Computed values

Calculations on hydrogen interstitial (H_i) in a-InGaZnO$_{4}$ quenched at a rate of 270 K/ps (charge state -1, H forms a hydroxyl on an O with two Zn neighbours (1.98, 2.03 Å) and one In (2.31 Å), nearest other O 1.62 Å from H) with r2SCAN (remark: a learned potential made the glass; this method's wavenumbers just missed their lab check) yield a ν_O-H (harmonic) of 2991 cm⁻¹, an O–H bond distance of 1.000 Å and a net charge on H by Bader partitioning of 0.62 e.